We ran harmonic phonons in HSE06 (as a correction to r2SCAN's) on monoclinic lithium metatitanate in C2/m, monoclinic (element: Ti) and found that its per-axis RMS thermal displacement of Ti atoms at 0 K from HSE06 is 0.0426 Å and its per-axis RMS thermal displacement of Ti atoms at 298 K from HSE06 is 0.08 Å.